Calculated properties

When the reaction Hf-O + NH3 → Hf-NH2 + H-O of one molecule with one Hf-O bond in amorphous phase of HfO2 (one 3.55 Å bond, chosen for its low-lying saddle point, between the attacked Hf (bonded to 6 O) and the leaving O (bonded to 3 Hf, at 85°, 95° and 126° to the bond)) is calculated with transition-state theory on r2SCAN+rVV10 (remark: not checked against measurements; a learned potential made the glass; other bonds change too; may be several orders of magnitude too high; the search is unsure in glasses with a metal; the attacked bond doesn't fully break; counted from a lower form of the glass; no tunnelling or back reaction), the log10 of the rate per bond in s⁻¹ (in equilibrium with the gas at 1 bar, 25 °C) is -5.2.
We ran r2SCAN on a threefold-coordinated Si atom with one dangling bond and three O neighbours, near the interface between SiO2 and Si0.5Ge0.5(001) strained to the Si lattice (3.6 Å into the amorphous SiO2 from interface 2, total charge +1, reaction: Si-H + H on an anion → bare Si + H2) (remark: one path at one site in one model; only H's modes are counted; the same calculation in HSE06 missed its lab check) and found that its zero-point correction to the forward barrier (with hydrogen) is -0.150 eV, its zero-point correction to the forward barrier (with deuterium) is -0.106 eV, its zero-point correction to the reverse barrier (with hydrogen) is 0.009 eV, its zero-point correction to the reverse barrier (with deuterium) is 0.006 eV, its zero-point correction to the reaction energy (with hydrogen) is -0.159 eV and its zero-point correction to the reaction energy (with deuterium) is -0.112 eV.
When the gas-phase dissociation GaH3(py) → GaH3 + pyridine (py: pyridine) is calculated with r2SCAN-D4//ωB97X-D3(BJ) (remark: not checked against measurements), the bond dissociation energy at 0 K is 1.02 eV.
When a wurtzite-phase Al0.75Sc0.25N (0001) layer between two grounded N-terminated ZrN (111) contacts (monodomain film with 8 cation planes, chemically ordered with the minority cation in zigzag chains, lattice mismatch taken up by straining the rocksalt ZrN) is calculated with PBEsol on r2SCAN+rVV10 geometries (remark: the same calculation in HSE06 missed its lab check; an electrode reconstructed; an interface reacted), the electron barrier (interface that the polarization points away from) is 2.64 eV, the electron barrier (interface that the polarization points toward) is 2.14 eV, the hole barrier (interface that the polarization points away from) is 0.74 eV and the hole barrier (interface that the polarization points toward) is 1.23 eV.
We ran LAK ΔSCF on r2SCAN geometries on an O atom (neighbours Ga at 1.92 Å (which has 4 O), Ga at 1.94 Å (4 O), Zn at 1.99 Å (5 O), In at 2.28 Å (6 O); 2.47 Å from the defect) at an O vacancy (charge +2; the missing O was bonded to 2 In and 1 Ga; nearest metals Ga at 2.4 Å, In at 2.5 Å, In at 2.5 Å, Ga at 3.0 Å and Zn at 3.1 Å) in InGaZnO4 (amorphous) (remark: not checked against measurements; a learned potential made the glass; without the cell's charged background, about 0.2 eV higher per unit of positive charge) and found that its core-level O 1s binding-energy shift (relative to its element's mean in the defect-free film) is 0.97 eV.
We ran LC-ωPBE-D3(BJ)/SMD//B3LYP-D4 on OH⁻ attack on a Si(OH)2F-OSi(OH)3 cluster representing SiO2 with Si–O bond rupture in aqueous medium (1 further explicit water, etchant at 1 mol/L, an alternative to the lowest path found, associative path) (remark: this method missed its lab check; with so few waters the separated reactants lie too high, so the etchant seems too reactive) and found that its Gibbs energy barrier at 25 °C (largest rise from the reactants or any minimum reached first) is 43.3 kJ/mol.
When the dissociation of adsorbed CCCCC into adsorbed CCC and C2 on the Si-terminated NiSi2(111) surface is calculated with harmonic transition-state theory on r2SCAN+rVV10//rev-vdW-DF2 (remark: the same calculation in rev-vdW-DF2 missed its lab check on barriers; the surface itself rearranges), the log10 of the forward rate constant in s⁻¹ (200 °C) is -2.0, the log10 of the forward rate constant in s⁻¹ (300 °C) is 0.4, the log10 of the forward rate constant in s⁻¹ (400 °C) is 2.2 and the log10 of the backward rate constant in s⁻¹ (300 °C, per site at unit coverages) is 5.1.
When gaseous BrNO (name: nitrosyl bromide) is calculated with binary-encounter-Bethe (BEB) theory on Hartree-Fock orbitals with an ωB97M-V threshold (remark: not checked against measurements), the total electron-impact ionization cross section at 100 eV is 6.58 Å², the total electron-impact ionization cross section at 200 eV is 5.25 Å², the total electron-impact ionization cross section at 500 eV is 3.11 Å² and the total electron-impact ionization cross section at 1000 eV is 1.89 Å².